Q: What does r2SCAN give for a Ga atom (bonded to 4 O; 2.90 Å from the defect) at interstitial H (charge -1; as a hydroxyl; nearest metals Zn at 2.4 Å, In at 2.7 Å, In at 2.8 Å, Ga at 2.9 Å and In at 3.1 Å) in amorphous In-Ga-Zn-O (In:Ga:Zn = 2:2:1) (remark: such values missed their lab check; a learned potential made the glass; metals trap two of the electrons, and in HSE06 such forms are almost never as stable as charge +1)?
A: The NQCC C_Q for Ga-71 is 25.1 MHz and the EFG tensor asymmetry is 0.69.

Q: What does LAK on r2SCAN geometries give for a Ga atom (bonded to 4 O; 3.88 Å from the defect) at an O vacancy holding one H (charge -1; as H on metal; the missing O was bonded to 3 In and 1 Ga; nearest metals In at 1.8 Å, In at 2.4 Å, Ga at 2.6 Å, In at 3.5 Å and In at 3.6 Å) in amorphous In-Ga-Zn-O (In:Ga:Zn = 2:1:1) (remark: such values missed their lab check; a learned potential made the glass; it may ionize in a larger cell; metals trap two of the electrons, and in HSE06 such forms are almost never as stable as charge +1; includes a lasting rearrangement of the glass)?
A: The NQCC C_Q for Ga-71 is -18.4 MHz.

Task: estimate the LAK on r2SCAN geometries result for a Ga atom (bonded to 4 O at 1.84 to 1.94 Å) in amorphous Ga-Zn oxide (Ga:Zn = 5:1) (defect-free, quenched sample 2) (remark: such values missed their lab check; a learned potential made the glass).
Answer: NQCC C_Q for Ga-71 18.5 MHz

Q: What does r2SCAN give for a Ga atom (bonded to 4 O; 3.33 Å from the defect) at interstitial H (charge +1; as a hydroxyl; nearest metals Zn at 2.5 Å, In at 2.8 Å, In at 2.8 Å, Ga at 3.0 Å and In at 3.1 Å) in melt-quenched amorphous InGaZnO4 (quench rate 270 K/ps) (remark: such values missed their lab check; a learned potential made the glass)?
A: The NQCC C_Q for Ga-71 is 18.3 MHz and the EFG tensor asymmetry is 0.71.